Simulation summary

TiSnS4 (P21/c, #14), (001) face, 9.1 Å film by hybrid DFT (HSE06) (remark: doubtful: it includes the strain energy of another functional's geometry) → surface energy σ -0.37 J m⁻²
HfNb2Mo8 (C2/m), (110) surface, 9.3 Å film by r2SCAN+rVV10+SOC (remark: doubtful: it includes the strain energy of another functional's geometry) → surface energy σ 3.52 J m⁻²
CuCdAlTe3 (Cm, #8), (010) face, 4.3 Å film by hybrid DFT (HSE06) → surface energy σ 0.24 J m⁻²
Au5Ag2Cu (I4/mmm, #139), (100) face, 8.0 Å film by PET-OMAD-S (machine-learned potential) → surface energy σ 1.25 J m⁻²
potassium silver trifluoride (Pnma, #62), (100) face, 9.2 Å film by r2SCAN+rVV10 → surface energy σ 0.40 J m⁻²
Hf4TiC2N3 (Immm, #71), (001) face, 7.9 Å film by hybrid DFT (HSE06) (remark: doubtful: it includes the strain energy of another functional's geometry) → surface energy σ 4.19 J m⁻²
ZrTiTe3 (P21/m, #11), (010) face, 5.7 Å film by vdW-DF3-opt2 (remark: doubtful: it includes the strain energy of another functional's geometry) → surface energy σ 0.78 J m⁻²
Ir2AuZn3 (P4/mmm, #123), (101) face, 11.6 Å film by hybrid DFT (HSE06) (remark: doubtful: it includes the strain energy of another functional's geometry) → surface energy σ 1.94 J m⁻²
Ba2AuP (R3m, #160), (11-20) face, 6.8 Å film by DFT-LDA (remark: doubtful: it includes the strain energy of another functional's geometry) → surface energy σ 0.67 J m⁻²
Y6Ga2Al (P-62m), (10-10) surface, 20.2 Å film by BEEF-vdW (remark: doubtful: it includes the strain energy of another functional's geometry) → surface energy σ 1.04 J m⁻²
MgNiSi (Pnma, #62), (010) face, 9.9 Å film by DFT-LDA (remark: doubtful: it includes the strain energy of another functional's geometry) → surface energy σ 1.63 J m⁻²
TiPt2 (Immm), (010) surface, 11.3 Å film by DFT (PBEsol) → surface energy σ 2.78 J m⁻²
MgBe2P2 (P-3m1, #164), (11-20) face, 10.9 Å film by BLYP (remark: doubtful: it includes the strain energy of another functional's geometry) → surface energy σ 0.57 J m⁻²
Pt2Ga2Al (P-3m1, #164), (0001) face, 10.3 Å film by rev-vdW-DF2 (remark: doubtful: it includes the strain energy of another functional's geometry) → surface energy σ 1.27 J m⁻²
GaAl4N5 (I-4, #82), (100) face, 3.5 Å film by PET-OMat-S+D3(BJ) (machine-learned potential) → surface energy σ 3.70 J m⁻²
Rb2NaMnO4 (P21/m, #11), (010) face, 11.9 Å film by r2SCAN+rVV10 (remark: doubtful: it includes the strain energy of another functional's geometry) → surface energy σ 0.48 J m⁻²
Y2PtAg (P4/mmm), (110) surface, 7.4 Å film by hybrid DFT (HSE06) (remark: doubtful: it includes the strain energy of another functional's geometry) → surface energy σ 1.03 J m⁻²
PdGa3Sn (P21/m, #11), (010) face, 3.9 Å film by DFT (PBEsol) → surface energy σ 0.75 J m⁻²
Co3Pd (P63/mmc, #194), (0001) face, 8.2 Å film by HISS (remark: doubtful: it includes the strain energy of another functional's geometry) → surface energy σ 0.85 J m⁻²
TiV2Mo (F-43m, #216), (110) face, 8.6 Å film by DFT (r2SCAN) → surface energy σ 2.36 J m⁻²
ScMn2Ga4 (I4/mmm), (101) surface, 7.9 Å film by DFT (PBEsol) → surface energy σ 1.48 J m⁻²
Mg3HfPd4 (P4/mmm, #123), (110) face, 4.6 Å film by DFT (PBEsol) → surface energy σ 1.31 J m⁻²
TaMo (Pmmm, #47), (001) face, 11.4 Å film by hybrid DFT (HSE06) (remark: doubtful: it includes the strain energy of another functional's geometry) → surface energy σ 2.89 J m⁻²
tin monoarsenide (P63/mmc, #194), (10-10) face, 3.4 Å film by hybrid DFT (HSE06) (remark: doubtful: it includes the strain energy of another functional's geometry) → surface energy σ 0.57 J m⁻²
NaCdAs (Pnma), (001) surface, 12.0 Å film by hybrid DFT (HSE06) (remark: doubtful: it includes the strain energy of another functional's geometry) → surface energy σ 0.47 J m⁻²
MgVCo2 (P4/mmm, #123), (110) face, 4.0 Å film by DFT (PBEsol) → surface energy σ 1.96 J m⁻²
PdAu4Ag4 (I4/mmm, #139), (001) face, 4.0 Å film by hybrid DFT (HSE06) (remark: doubtful: it includes the strain energy of another functional's geometry) → surface energy σ 1.04 J m⁻²
CaRhGa3 (I4mm, #107), (100) face, 10.5 Å film by DFT (r2SCAN) → surface energy σ 1.05 J m⁻²
LaNiO3 (R-3c), (11-20) surface, 5.4 Å film by PET-OMat-S (machine-learned potential) → surface energy σ 0.90 J m⁻²
WMoGe4 (P4/mmm, #123), (110) face, 11.7 Å film by PET-OMAD-S (machine-learned potential) → surface energy σ 1.64 J m⁻²
LiAlSe2 (I-42d), (110) surface, 4.1 Å film by DFT (r2SCAN) → surface energy σ 0.31 J m⁻²
Ca2MgIn6 (P-3m1, #164), (10-10) face, 11.1 Å film by PET-OMat-S (machine-learned potential) → surface energy σ 0.42 J m⁻²